Calculated properties

HSE06+D3(BJ) predicts that a two-dimensional structure of AgC2S2O6F6 (silver(II) trifluoromethanesulfonate) in No. 2 (1 layer) (remark: doubtful) has a work function of 7.46 eV.
PBEsol gives the (010) surface of Ni2InTe in Pbcm (10.2 Å film) a work function of 4.35 eV.
r2SCAN+D3(BJ) predicts that a two-dimensional structure of HfVSe4 in No. 11 (1 layer) has a work function of 5.77 eV.
r²SCAN gives the (100) surface of IrB2 (iridium diboride) in No. 59 (6.3 Å film) a work function of 5.16 eV.
PBEsol predicts that the (101) Sc3Ir2Ni surface in No. 123 (6.0 Å film) has a work function of 3.57 eV.
LDA predicts that the (101) Mo2Pd3 surface in No. 139 (8.1 Å film) has a work function of 4.64 eV.
PBEsol predicts that the (11-20) Sm2CN2O2 surface in No. 164 (9.5 Å film) has a work function of 3.71 eV.
HSE12s gives the (010) surface of MoPd2Ge3 in Pmc21 (9.3 Å film) a work function of 4.22 eV.
HSE06 gives the (010) WSi2C3 surface in No. 44 (14.3 Å film) a work function of 5.36 eV.
r²SCAN gives the (11-20) Sn3Ge4C surface in No. 156 (10.1 Å film) a work function of 4.70 eV.
r2SCAN+SOC predicts that the (100) SrScAs surface in No. 129 (10.6 Å film) has a work function of 3.19 eV.
PBEsol gives the (100) HfZr2Ga2 surface in No. 127 (10.8 Å film) a work function of 3.77 eV.